DFT results

Crystal & Theory & Result \\
\hline
Σ = 5 (310) molybdenum grain boundary with carbon segregated to the tight substitutional site & LDA (VASP, on a learned potential's structure, grain ang: 16, relaxed ang: 10) & segregation energy per defect -2.54 eV \\
Mo Σ3(110) twist GB with substitutional S at the open site & LDA (Quantum ESPRESSO, on a learned potential's structure, mesh ang: 32) & segregation energy per defect -0.71 eV; boundary energy 0.1 J/m² \\
a Σ17(410) grain boundary in Cu with C in hole 2 and C for its roomy atom & LDA (VASP, on a learned potential's structure, mesh ang: 32) & segregation energy per defect -1.09 eV; boundary energy -0.25 J/m² \\
a Σ3(112) grain boundary in Cu with O in hole 3, in a 2-fold cell & r2SCAN (VASP, on a learned potential's structure, cutoff ev: 450, mesh ang: 40) & segregation energy per defect -0.88 eV \\
Σ19(116) grain boundary in Mo with O at interstitial site 2 & DFT (r2SCAN) & segregation energy per defect -2.37 eV; boundary energy 0.91 J/m²; excess volume 0.385 Å; specific resistance 0.926 fΩ m² \\
(10$\bar{1}$1) ruthenium grain boundary containing a substitutional sulfur impurity at its compact site & DFT (r2SCAN) & segregation energy per defect -1.32 eV; boundary energy -1.04 J/m²; excess volume 0.892 Å; specific resistance 0.874 fΩ m² \\
a (10-13) grain boundary in Ru with C for its roomy atom & DFT (r2SCAN) & segregation energy per defect 1.09 eV; boundary energy 1.58 J/m²; excess volume 0.975 Å; specific resistance 0.782 fΩ m² \\
Σ9(221) Ir with O_i at GB site 1 & r2SCAN (VASP, on a learned potential's structure, cutoff ev: 450, mesh ang: 32) & segregation energy per defect -0.88 eV; boundary energy 0.66 J/m² \\
a Σ11(332) grain boundary in Ir with Cl for its roomy atom and Cl for its tight atom & r2SCAN+rVV10 (our DFT code, on a learned potential's structure, mesh ang: 24) & segregation energy per defect -2.69 eV \\
Mo Σ13(134) GB with interstitial O (site 3), substitutional C (expanded site) and one Mo vacancy (compressed site) & r2SCAN (VASP, on a learned potential's structure, cutoff ev: 450, mesh ang: 32, relaxed ang: 5, semicore: True) & segregation energy per defect -1.54 eV; boundary energy 0.97 J/m² \\
Σ27(115) CSL boundary in copper with interstitial S in void 1 and S substituted for the loosely packed Cu atom in the 2-fold cell & r2SCAN (VASP, on a learned potential's structure, coarse mesh) & segregation energy per defect -0.97 eV \\
a (10-11) grain boundary in Ru with O in hole 1 and O in hole 2 & r2SCAN (VASP, on a learned potential's structure, cutoff ev: 450, grain ang: 14, mesh ang: 32, relaxed ang: 9, semicore: True) & segregation energy per defect -2.00 eV; boundary energy -4.23 J/m² \\
Σ = 13 (510) boundary in molybdenum with two atoms missing (one from the expanded site, one from the compressed site) & r2SCAN (VASP, on a learned potential's structure, cutoff ev: 450, mesh ang: 32, semicore: True) & segregation energy per defect -3.02 eV; boundary energy 2.011 J/m² \\
Σ3(111) W GB with H inserted in cavity 1 & r2SCAN (VASP, on a learned potential's structure, cutoff ev: 450, mesh ang: 32, semicore: True) & segregation energy per defect -1.13 eV; boundary energy 1.60 J/m² \\